| formula | symmetry | case | theory | result |
|---|---|---|---|---|
| TaPd6Te | P4/mmm, tetragonal | neutral vacant Te site (Va_{Te}), 32-atom host supercell | optB88-vdW | N(E) within ~0.4 eV of EF 0.519 states/eV per atom |
| tetragonal SiS2 | I-42d | Nb substituting for Si, 1 in 8 | DFT (PBEsol) | calculated energy of the lowest unoccupied state relative to the highest occupied state 0.440 eV |